Calculated properties

| Compound | Symmetry | Functional | Color coordinate L* | a* value | CIE b* | Chroma C* |
|---|---|---|---|---|---|---|
| La1 Rh1 Zn2 | Pmmn, no. 59 | r2SCAN | 78 | 1 | 2 | 2 |
| Hf4 In1 Rh1 | P4/mmm, no. 123 | r2SCAN | 79 | 1 | 1 | 2 |
| C4 Sc5 Ta1 | C2/m, no. 12 | r2SCAN | 71 | 3 | 12 | 12 |
| Rh3 V1 Zn2 | Cmmm, no. 65 | r2SCAN | 82 | 0.00 | -4 | 4 |
| In2 O7 Rh2 | Fd-3m, no. 227 | r2SCAN | 54 | -1 | -5 | 5 |
| Al1 Sc2 Zr1 | I-4m2, no. 119 | r2SCAN | 81 | 0.00 | 3 | 3 |
| Al1 Ga2 Rh4 Y1 | R-3m, no. 166 | r2SCAN | 77 | -3 | 6 | 7 |
| Ag1 Mg2 Pd3 | P-3m1, no. 164 | r2SCAN | 81 | -1 | 4 | 4 |
| Hf1 Pd2 Sc1 | P4/mmm, no. 123 | r2SCAN | 75 | 6 | 33 | 33 |
| Ag1 Pd4 Te1 | P21/m, no. 11 | r2SCAN | 79 | 3 | 2 | 3 |
| Au1 La1 Pd1 Si2 | I-4m2, no. 119 | r2SCAN | 74 | 0.00 | 0.00 | 0.00 |
| half-Heusler ErPtBi | - | r2SCAN | 75 | 1 | -4 | 4 |
| Ti5Sn3 | P63/mcm | r2SCAN | 76 | 0.00 | 10 | 10 |
| Zr3Cu4Ga2 | C2/m | r2SCAN | 75 | 2 | 4 | 5 |
| Ca1 Mg4 Zn2 | P42/mnm, no. 136 | r2SCAN | 92 | -1 | 3 | 3 |
| Ca3Ga11 | Immm | r2SCAN | 84 | 0.00 | -2 | 2 |
| Ge2 Rh1 Tb1 | Immm, no. 71 | r2SCAN | 74 | -1 | 0.00 | 1 |
| As2 La1 Pd2 | P4/nmm, no. 129 | r2SCAN | 72 | -1 | -2 | 2 |
| Fe4 Rh1 | R-3m, no. 166 | r2SCAN | 80 | 1 | 6 | 6 |
| Pd5 Si1 Y3 | Imma, no. 74 | r2SCAN | 75 | 2 | 6 | 7 |
| La2Pd3Cu | Pmm2 | r2SCAN | 75 | -3 | -2 | 3 |
| Hf1 Ir1 Mg1 Pd1 | F-43m, no. 216 | r2SCAN | 72 | 12 | 11 | 16 |
| Ge4 In1 Ir2 Y4 | C2/m, no. 12 | r2SCAN | 75 | 1 | 0.00 | 1 |
| Mg2Zn2Ga3 | C2/m | r2SCAN | 91 | 0.00 | -1 | 1 |